Computed values

optB88-vdW gives NbWS4 (space group P2/m) a near-Fermi-level density of states (DOS, window half-width ≈ 0.4 eV) of 0.473 states/eV per atom.
HSE06 gives RbLaHgBr6 (space group P312) (at 1 GPa) (remark: without LO-TO splitting) a top zone-centre optical mode of 168 cm⁻¹.
WC predicts that 1T-palladium diselenide (space group P-3m1) has a near-Fermi-level density of states (DOS, window half-width ≈ 0.2 eV) of 0.417 states/eV per atom and a ⟨vF⟩ of 5.089 10⁵ m/s.
r²SCAN predicts that Sc2AsS (space group C2/m) has a unit-cell parameter a of 6.553 Å, a b-axis length of 3.785 Å, a lattice parameter c of 6.544 Å, a density ρ of 4.273 g cm⁻³, an average nearest-neighbour interatomic distance of 2.671 Å and a mean bond length at the As site for 6-fold coordination of 2.679 Å.
GGA-PBEsol gives Cu4HfTe4 (space group I-42m) a volume of 23.8 Å^3/atom.
GGA-PBEsol predicts that AgBiF4 (space group P4/mmm) has a volume of 15.0 Å^3/atom.
GGA-PBEsol predicts that AgPt2Ga (space group I4/mmm) has a ΔEf of -0.33 eV atom⁻¹.
GGA-PBEsol gives Lu3InS6 (space group R3) (remark: without LO-TO splitting) a top zone-centre optical mode of 332 cm⁻¹.
HLE16 predicts that NaCd2InSe2S2 (space group Fmm2) has an average ε∞ of 4.287 and a static refractive index n(0) averaged over directions of 2.070.
r²SCAN predicts that B3P2Sb (space group Imm2) (at 6 GPa) has a longest B–neighbour distance in the first coordination sphere of 2.180 Å and a ΔV/V0 of -3.789 %.
GGA-PBEsol predicts that WMoO6 (space group R3m) has an effective mass of electrons of 0.78 mₑ.
BEEF-vdW gives 2H-tantalum(IV) sulfide (space group P6_3/mmc) (under uniaxial strain of +3% in the [11-20] direction) a lowest optical-branch frequency at the BZ center (negative for an imaginary mode) of 13.79 cm⁻¹.
r²SCAN gives GaAl2P2As (space group Imm2) a volume of 21.2 Å^3/atom.
r²SCAN predicts that Ta3Ir5 (space group Amm2) (at 3 GPa) has a unit-cell parameter a of 4.522 Å, a b-axis length of 5.591 Å, a lattice parameter c of 9.640 Å, a density ρ of 20.50 g cm⁻³, an average nearest-neighbour interatomic distance of 2.709 Å and a smallest first-neighbour distance of iridium of 2.698 Å.
r²SCAN gives ZnAlAsS (space group R3m) a density ρ of 3.895 g cm⁻³, an average nearest-neighbour interatomic distance of 2.358 Å, a unit-cell parameter a of 3.930 Å, a lattice parameter c of 19.06 Å and an As-site bond length averaged over the 4 nearest neighbours of 2.412 Å.
TASK predicts that Sr2AuBiO6 (space group C2/m) has a hole conductivity effective mass (directional harmonic mean) of 2.959 mₑ.